First-principles data

[r²SCAN+U] double perovskite Ba2ZnMoO6: volume = 13.3 Å³ per atom
[a study of an altermagnet's splitting in HSE06 (with r²SCAN's k-mesh correction)] Sr4Cu3GaO8 [No. 139] (remark: from a coarse k-mesh): mean altermagnetic splitting in HSE06 = 0.055 eV
[r2SCAN] CuSi2O5 [No. 74] (remark: the magnetic order is undecided): magnetic moment = 0.12 μB per atom
[r2SCAN] EuNi5H4 [Cmmm]: volume = 9.3 Å³ per atom
[r²SCAN+U] NiPd3O6 [No. 71]: volume = 10.8 Å³ per atom
[PBE] NiSiSe [No. 29]: volume = 15.6 Å³ per atom
[r²SCANh] LaCoO3 [No. 8]: band gap by r2SCANh = 2.28 eV, excess of the least direct gap over the band gap by r2SCANh = 0.11 eV; vs experiment: LaCoO3 (perovskite, R-3c): band gap = 0.8 eV (approximate value)
[r2SCAN] Ba3Be2Si2O9 [No. 5]: formation energy = -3.11 eV per atom
[r²SCAN+rVV10] Pd2GaBr7 [No. 2]: volume = 29.8 Å³ per atom
[r²SCAN+rVV10] laurionite-type Sr(OH)I: formation energy = -2.07 eV per atom
[r2SCAN] GdCu5 [No. 191]: formation energy = -0.17 eV per atom
[r2SCAN] Ra2BaPoO6 [No. 12]: formation energy = -2.22 eV per atom
[the RPA on formation and cohesion (on PBEsol's orbitals)] cubic BaSnO3 (remark: from white Sn): formation energy by the RPA = -2.47 eV per atom
[HSEsol] vacancy-ordered double perovskite Rb2PtBr6: computed band gap = 2.23 eV
[r2SCAN] FeCoPd2 [No. 139]: magnetic moment = 1.48 μB per atom
[r2SCAN] CoTcF6 [No. 148]: density = 4.43 g/cm³, cohesive energy = 4.43 eV/atom